ScBi2FeO6 [R3], substitutional Cl impurity at the O site (Cl_O) (site 1 of 2), doped with 4.17% chlorine by DFT (r2SCAN) (remark: not the ground state) => net spin moment of the cell 19 μB, largest spin moment on one atom 3.708 μB
LuAgV4O12 [P-1], neutral O vacancy (site 6 of 6), 36-atom cell by DFT (r2SCAN) => net spin moment of the cell 2 μB, largest spin moment on one atom 1.083 μB